compound; space group; theory; result
Si2BON3; P21/m; DFT (r2SCAN); formation energy from the elements -1.52 eV/atom
LiBeN; P63mc; r2SCAN+rVV10; formation energy from the elements -0.98 eV/atom
lithium copper selenide (LiCuSe); P4/nmm; DFT (r2SCAN); calculated electronic band gap 1.17 eV
Cs2Mg3Nb2S9; P1; DFT (r2SCAN); net magnetic moment μ 0.00 μB/atom
nickel manganese osmium oxide (Ni2MnOsO6); R3; r2SCAN+U; "mass per unit volume 7.50 g/cm^3; formation energy ΔEcp relative to the most competing phases 59 meV atom⁻¹; DOS(EF) 0.14 per eV per atom"
cesium platinum telluride (Cs2PtTe2); Immm; optB86b-vdW; formation energy from the elements -0.86 eV/atom
NaGdO2; R-3m; DFT (r2SCAN); formation energy from the elements -2.93 eV/atom
AgBiTe2 (silver bismuth telluride); R-3m; hybrid DFT (HSE06); net magnetic moment μ 0.00 μB/atom